DFT results

## ZrS3 (Cmcm)
r2SCAN+rVV10 results
electron effective mass along [001]: 0.38 mₑ
m$_{e}$* along a: 1.2 mₑ
electron m* (∥ b): 3.4 mₑ

## Sr5In2Bi (I4/mcm)
DFT-r2SCAN results
calculated band gap including spin-orbit coupling: 0.00 eV

## Cs$_{2}$RbSnSb$_{2}$ (#72)
r2SCAN+rVV10 results
magnitude of e²qQ/h at the Sb site: 387 MHz
highest zero-field quadrupole resonance frequency of the Sb nuclei: 110 MHz

## Pt$_{2}$AuIn$_{2}$ (#71)
DFT-r2SCAN results
wavelength of the dip in R(λ): 580 nm
dip reflectance: 46 %

## Sc$_{3}$In$_{3}$HfSe$_{8}$ (#166)
r2SCAN+rVV10 results
bulk modulus −V(∂P/∂V): 38.9 GPa

## silver tellurate (#55)
DFT-r2SCAN results
44 component of the elastic stiffness tensor in Voigt notation: 13.2 GPa
55 component of the elastic stiffness tensor in Voigt notation: 6.3 GPa
66 component of the elastic stiffness tensor in Voigt notation: 16.1 GPa

## SrMg (Pm-3m)
DFT-r2SCAN results
absorption cross section per unit volume of a small sphere in water from 400 to 700 nm: 35 μm²/μm³
absorption cross section per unit volume of a small sphere in water from 700 to 1350 nm: 10 μm²/μm³

## FrCmO$_{2}$ (#194)
DFT-HSE06 results
calculated band gap: 3.32 eV

## EuAt$_{2}$·2H$_{2}$O (#15)
DFT-HSE06 results
calculated direct band gap: 2.87 eV

## K$_{2}$Hg$_{2}$Bi (#71)
r2SCAN+rVV10 results
magnitude of e²qQ/h at the Bi site: 473 MHz
highest zero-field quadrupole resonance frequency of the Bi nuclei: 78.3 MHz

## V2O2(CN2) (P-3m1)
DFT-r2SCAN results
ab-plane effective electron mass: 2.7 mₑ
electron effective mass along [001]: 4.9 mₑ

## HfZrO4 (P4/nbm)
DFT-r2SCAN results
energy separation between the two highest valence bands: 0.00 eV